According to transition-state theory on rev-vdW-DF2//r2SCAN+rVV10, the reaction AsH3(g) → AsH2* + H* (dissociative adsorption) at two bonded surface atoms (bare Si and bare Si) on otherwise H-covered Si(110) (1.25 nm² cell) (remark: r2SCAN+rVV10 missed its lab check on barriers) has a base-10 logarithm of the per-site rate (s⁻¹, per free site) of barrier crossing from the gas at 1 Torr and 400 °C of 3.9, a base-10 logarithm of the per-site rate (s⁻¹, per free site) of barrier crossing from the gas at 1 Torr and 600 °C of 3.6, a base-10 logarithm of the per-site rate (s⁻¹, per free site) of barrier crossing from the gas at 1 Torr and 800 °C of 3.5, a base-10 logarithm of the per-site rate (s⁻¹, per free site) of barrier crossing from the gas at 1 Torr and 1000 °C of 3.5, a log10 k (s⁻¹) for barrier crossing from the adsorbed state, 400 °C of 10.2 and a log10 k (s⁻¹) for barrier crossing from the adsorbed state, 600 °C of 10.9.
According to transition-state theory on RPBE//r2SCAN+rVV10, the reaction O-SiMe3* + NH3 → O-H* + SiMe3(NH2) (inhibitor's displacement; following O-H* + SiMe3(NMe2) → O-SiMe3* + HNMe2; the grafted Si is bonded to one O of the surface) on SiO2(101) surface (α-cristobalite) bearing 4.9 OH/nm² as single silanols (surface supercell of 1.63 nm²) (remark: not checked against measurements; a higher saddle may lie on the way) has a base-10 logarithm of the per-site rate (s⁻¹, per free site) of barrier crossing from the gas at 1 Torr and 100 °C of -21.0, a base-10 logarithm of the per-site rate (s⁻¹, per free site) of barrier crossing from the gas at 1 Torr and 200 °C of -16.3, a base-10 logarithm of the per-site rate (s⁻¹, per free site) of barrier crossing from the gas at 1 Torr and 300 °C of -13.2, a base-10 logarithm of the per-site rate (s⁻¹, per free site) of barrier crossing from the gas at 1 Torr and 400 °C of -11.0, a log10 k (s⁻¹) for barrier crossing from the adsorbed state, 100 °C of -14.0 and a log10 k (s⁻¹) for barrier crossing from the adsorbed state, 200 °C of -8.6.